With optB88-vdW, we obtain for a P-for-S substitution (P_S) (site 2 of 5) in W3TaS5Te3 (No. 6) (1 out of 10) a N(E) within ~0.4 eV of E_F of 0.371 states/eV per atom.
Calculations on a neutral Ni vacancy defect (Vac_Ni) in nickel cobalt telluride (NiCo2Te4) (No. 141) (calculated in a cell of 28 atoms) with HSE yield a N(E) within ~0.4 eV of E_F of 0.307 states/eV per atom.
Calculations on Re substituting for W (site 5 of 5) in W5MoIr5Cu (Pm) (1 in 10) with r²SCAN yield a N(E) within ~0.4 eV of E_F of 0.547 states/eV per atom.
With r²SCAN, we obtain for KCsO8Cl2 (No. 166) a G_H of 6.52 GPa, a Hill-averaged Young's modulus of 17.40 GPa, a second-order elastic constant C11 of 26.22 GPa, a second-order elastic constant C12 of 13.06 GPa, a second-order elastic constant C13 of 15.23 GPa and a second-order elastic constant C33 of 19.17 GPa.